Computed values

Compound & System & Method & Result \\
\hline
single gas-phase pair of neutral Tc and Lu atoms & most stable electronic state found & scalar-relativistic r2SCAN & energy of the HOMO with the atoms 1.4 Å apart -3.64 eV; energy of the HOMO with the atoms 1.5 Å apart -3.26 eV; energy of the HOMO with the atoms 1.6 Å apart -2.96 eV; energy of the HOMO with the atoms 1.8 Å apart -3.79 eV; energy of the HOMO with the atoms 2 Å apart -3.58 eV \\
single gas-phase pair of neutral Sr and Cs atoms & most stable electronic state found & scalar-relativistic r2SCAN & energy of the HOMO with the atoms 0.8 Å apart -2.76 eV; energy of the HOMO with the atoms 0.9 Å apart -2.69 eV; energy of the HOMO with the atoms 1 Å apart -2.71 eV; energy of the HOMO with the atoms 1.1 Å apart -2.86 eV; energy of the HOMO with the atoms 1.2 Å apart -2.63 eV; energy of the HOMO with the atoms 1.3 Å apart -2.85 eV \\
single gas-phase pair of neutral K and Y atoms & most stable electronic state found & scalar-relativistic r2SCAN & energy of the HOMO with the atoms 1.2 Å apart -3.33 eV; energy of the HOMO with the atoms 1.3 Å apart -2.70 eV; energy of the HOMO with the atoms 1.4 Å apart -2.78 eV; energy of the HOMO with the atoms 1.5 Å apart -2.66 eV; energy of the HOMO with the atoms 1.6 Å apart -2.59 eV; energy of the HOMO with the atoms 1.8 Å apart -2.50 eV \\
single gas-phase pair of neutral Na and Xe atoms & most stable electronic state found & scalar-relativistic r2SCAN & energy of the HOMO with the atoms 0.2 Å apart -2.93 eV; energy of the HOMO with the atoms 0.25 Å apart -3.72 eV; energy of the HOMO with the atoms 0.3 Å apart -4.11 eV; energy of the HOMO with the atoms 0.4 Å apart -1.81 eV; energy of the HOMO with the atoms 0.45 Å apart -1.98 eV; energy of the HOMO with the atoms 0.5 Å apart -2.84 eV \\
an isolated pair of neutral As atoms & lowest electronic state found & scalar-relativistic r2SCAN & energy of the HOMO with the atoms 0.6 Å apart -2.72 eV; energy of the HOMO with the atoms 0.7 Å apart -2.49 eV; energy of the HOMO with the atoms 0.8 Å apart -2.78 eV; energy of the HOMO with the atoms 0.9 Å apart -3.24 eV; energy of the HOMO with the atoms 1 Å apart -3.76 eV; energy of the HOMO with the atoms 1.1 Å apart -4.29 eV \\
single gas-phase pair of neutral Se and I atoms & most stable electronic state found & scalar-relativistic r2SCAN & energy of the HOMO with the atoms 1.3 Å apart -3.60 eV; energy of the HOMO with the atoms 1.4 Å apart -3.75 eV; energy of the HOMO with the atoms 1.5 Å apart -3.91 eV; energy of the HOMO with the atoms 1.6 Å apart -4.09 eV; energy of the HOMO with the atoms 1.8 Å apart -4.47 eV; energy of the HOMO with the atoms 2 Å apart -4.87 eV \\
single gas-phase pair of neutral F and Ni atoms & most stable electronic state found & scalar-relativistic r2SCAN & energy of the HOMO with the atoms 0.125 Å apart -7.64 eV; energy of the HOMO with the atoms 0.15 Å apart -7.82 eV; energy of the HOMO with the atoms 0.2 Å apart -7.20 eV; energy of the HOMO with the atoms 0.25 Å apart -6.01 eV; energy of the HOMO with the atoms 0.3 Å apart -5.22 eV; energy of the HOMO with the atoms 0.35 Å apart -6.26 eV \\
pair of neutral Xe atoms in vacuum & most stable electronic state found & scalar-relativistic r2SCAN & energy of the HOMO with the atoms 0.8 Å apart -4.00 eV; energy of the HOMO with the atoms 0.9 Å apart -3.07 eV; energy of the HOMO with the atoms 1 Å apart -3.02 eV; energy of the HOMO with the atoms 1.1 Å apart -2.24 eV; energy of the HOMO with the atoms 1.2 Å apart -2.15 eV; energy of the HOMO with the atoms 1.3 Å apart -1.93 eV \\
an isolated pair of neutral Li and Se atoms & lowest electronic state found & scalar-relativistic r2SCAN & energy of the HOMO with the atoms 0.35 Å apart -2.46 eV; energy of the HOMO with the atoms 0.4 Å apart -2.60 eV; energy of the HOMO with the atoms 0.45 Å apart -2.92 eV; energy of the HOMO with the atoms 0.5 Å apart -3.39 eV; energy of the HOMO with the atoms 0.6 Å apart -4.08 eV; energy of the HOMO with the atoms 0.7 Å apart -4.25 eV \\
single gas-phase pair of neutral Cu and Pd atoms & most stable electronic state found & scalar-relativistic r2SCAN & energy of the HOMO with the atoms 0.3 Å apart -5.20 eV; energy of the HOMO with the atoms 0.35 Å apart -4.17 eV; energy of the HOMO with the atoms 0.4 Å apart -5.57 eV; energy of the HOMO with the atoms 0.45 Å apart -4.88 eV; energy of the HOMO with the atoms 0.5 Å apart -5.10 eV; energy of the HOMO with the atoms 0.6 Å apart -5.00 eV \\
single gas-phase pair of neutral Ar and Re atoms & most stable electronic state found & scalar-relativistic r2SCAN & energy of the HOMO with the atoms 2.2 Å apart -4.32 eV; energy of the HOMO with the atoms 2.4 Å apart -4.28 eV; energy of the HOMO with the atoms 2.6 Å apart -4.34 eV; energy of the HOMO with the atoms 2.8 Å apart -4.45 eV; energy of the HOMO with the atoms 3 Å apart -4.56 eV; energy of the HOMO with the atoms 3.25 Å apart -4.68 eV \\
single gas-phase pair of neutral Na and Pb atoms & most stable electronic state found & scalar-relativistic r2SCAN & energy of the HOMO with the atoms 1.2 Å apart -4.16 eV; energy of the HOMO with the atoms 1.3 Å apart -4.08 eV; energy of the HOMO with the atoms 1.4 Å apart -4.03 eV; energy of the HOMO with the atoms 1.5 Å apart -4.01 eV; energy of the HOMO with the atoms 1.6 Å apart -4.00 eV; energy of the HOMO with the atoms 1.8 Å apart -4.04 eV \\
single gas-phase pair of neutral Sc and Co atoms & most stable electronic state found & scalar-relativistic r2SCAN & energy of the HOMO with the atoms 0.2 Å apart -2.15 eV; energy of the HOMO with the atoms 0.25 Å apart -5.55 eV; energy of the HOMO with the atoms 0.3 Å apart -5.40 eV; energy of the HOMO with the atoms 0.35 Å apart -4.98 eV; energy of the HOMO with the atoms 0.4 Å apart -4.82 eV; energy of the HOMO with the atoms 0.45 Å apart -4.09 eV \\
an isolated pair of neutral Fe and Pd atoms & lowest electronic state found & scalar-relativistic r2SCAN & energy of the HOMO with the atoms 1.3 Å apart -3.97 eV; energy of the HOMO with the atoms 1.4 Å apart -4.04 eV; energy of the HOMO with the atoms 1.5 Å apart -3.95 eV; energy of the HOMO with the atoms 1.6 Å apart -3.77 eV; energy of the HOMO with the atoms 1.8 Å apart -3.65 eV; energy of the HOMO with the atoms 2 Å apart -3.91 eV \\
single gas-phase pair of neutral He and Ne atoms & most stable electronic state found & scalar-relativistic r2SCAN & energy of the HOMO with the atoms 1.2 Å apart -9.83 eV; energy of the HOMO with the atoms 1.3 Å apart -10.89 eV; energy of the HOMO with the atoms 1.4 Å apart -11.72 eV; energy of the HOMO with the atoms 1.5 Å apart -12.35 eV; energy of the HOMO with the atoms 1.6 Å apart -12.82 eV; energy of the HOMO with the atoms 1.8 Å apart -13.41 eV \\
single gas-phase pair of neutral B and Si atoms & most stable electronic state found & scalar-relativistic r2SCAN & energy of the HOMO with the atoms 0.7 Å apart -7.21 eV; energy of the HOMO with the atoms 0.8 Å apart -7.12 eV; energy of the HOMO with the atoms 0.9 Å apart -7.17 eV; energy of the HOMO with the atoms 1 Å apart -7.19 eV; energy of the HOMO with the atoms 1.1 Å apart -6.65 eV; energy of the HOMO with the atoms 1.2 Å apart -6.59 eV \\